First-principles data

Crystal, Case, Method, Remark, "Co 2p3/2 BE (vs. E_F, one-point calibration to experiment) [eV]"
adsorbate-free CoSi2(111) cut to expose an intact Si-Co-Si sandwich layer, "surface Co atom (bonded to 7 Si, and to Si of the adsorbate; 0.4 Å below the adsorbate-free surface's top heavy atom) beside reacted SiMeCl3 (split into CH3Cl2Si (on Co and Si) and Cl (on Co and Si)), coverage 0.91 × 10¹⁴ cm⁻²", RPBE ΔSCF on r²SCAN+rVV10 geometries, "its lab check passed, but had no case like this; its calibration, in a metal, may not carry over; other products may be lower", 778.85
Co(0001) (clean surface), "surface Co atom (bonded to 9 Co, and to 2 F of the adsorbate; 0.1 Å above the adsorbate-free surface's top heavy atom) beside reacted XeF2 (split into Xe (with no bond to the surface) and 2 × F (on Co)), coverage 1.19 × 10¹⁴ cm⁻²", RPBE ΔSCF on r²SCAN+rVV10 geometries, "its lab check passed, but had no case like this; its calibration, in a metal, may not carry over; other products may be lower; about the mean of a spin-split line", 778.10